| Formula | Space group | Method | Volume [Å³ per atom] |
|---|---|---|---|
| CaCSbF | Pm | r²SCAN | 19.1 |
| CrGa₄Ge | C2/m | r²SCAN | 18.5 |